Calculated properties

Within transition-state theory on rev-vdW-DF2//r2SCAN+rVV10, the reaction O-H* + HfCpCl3 → O-HfCl3* + CpH (HfCpCl3 = trichloro(cyclopentadienyl)hafnium) on amorphous HfO2 surface with an OH density of 6.7 nm⁻² (1.19 nm² surface unit cell, gas-phase pressure of 10 Pa) (remark: this method missed its lab check on sticking probabilities; one patch of a glass that a learned potential made) is found to have a Arrhenius activation energy of the reaction from the adsorbed state (250 °C) of 0.88 eV, a log10 of the rate constant of the reaction from the adsorbed state in s⁻¹ (250 °C) of 4.9, a log10 of the reverse rate constant in s⁻¹ (250 °C) of 8.8 and a log10 of the reaction probability per collision (250 °C) of 0.0.

The reaction MoOF5* + H2 → MoHOF4* + HF on amorphous Al2O3 with 7.2 OH per nm², carrying the product of MoF6 → MoF5* + F* (with one of the surface's O pulled off it and onto the Mo in the product's settled form, so that the unit has no bond to the surface) (1.11 nm² cell, gas at 10 Pa) was studied in transition-state theory on r2SCAN+rVV10 (remark: not checked against measurements; one patch of a glass that a learned potential made; the precursor's own reaction is doubtful; the slab has a lower form), where its Arrhenius activation energy of the reaction from the adsorbed state (250 °C) equals 1.60 eV, its log10 of the prefactor of the reaction from the adsorbed state in s⁻¹ (250 °C) equals 10.9, its log10 of the rate constant of the reaction from the adsorbed state in s⁻¹ (250 °C) equals -4.5, its log10 of the reverse rate constant in s⁻¹ (250 °C) equals 4.0, its Arrhenius activation energy of desorption of the gaseous product (250 °C) equals 0.47 eV and its log10 of the prefactor of desorption of the gaseous product in s⁻¹ (250 °C) equals 15.7.

Within transition-state theory on r2SCAN+rVV10, the reaction HfCp(NMe2)3 → Hf(C5H5)(NMe2)2* + NMe2* (HfCp(NMe2)3 = (cyclopentadienyl)tris(dimethylamido)hafnium) at a full inhibitor layer of butanoic acid (bound by nPrCOOH → C4H7O2* + ½ H2; 6.3 per nm²) on Ru(0001) (clean surface) (1.57 nm² surface unit cell, gas-phase pressure of 10 Pa) (remark: not checked against measurements; a surface atom is drawn up, over an unknown barrier; an inhibitor lifts off the surface, over an unknown barrier; from a constrained structure, not a true saddle; includes a rearrangement of the surface; its electronic state is in doubt; the inhibitors move aside, over an unknown barrier; with estimated vibrations) is found to have a Arrhenius activation energy of the reaction from the adsorbed state (250 °C) of 6.45 eV, a log10 of the prefactor of the reaction from the adsorbed state in s⁻¹ (250 °C) of 8.4, a log10 of the rate constant of the reaction from the adsorbed state in s⁻¹ (250 °C) of -53.8 and a log10 of the reaction probability per collision (250 °C) of -68.0.

The reaction O-H* + PH3 → O-PH2* + H2 on methylated a-SiO2 representing SiOCH, with surface densities of 2.8 nm⁻² for Si-CH3 and 1.4 nm⁻² for OH (1.45 nm² surface unit cell, gas-phase pressure of 10 Pa) was studied in transition-state theory on ωB97M-V//r2SCAN+rVV10 (remark: r2SCAN+rVV10 missed its lab check on sticking probabilities; one patch of a glass that a learned potential made; the slab may have a lower form), where its Arrhenius activation energy of the reaction from the adsorbed state (250 °C) equals 3.06 eV, its log10 of the rate constant of the reaction from the adsorbed state in s⁻¹ (250 °C) equals -18.3, its log10 of the reverse rate constant in s⁻¹ (250 °C) equals -15.6 and its log10 of the reaction probability per collision (250 °C) equals -29.8.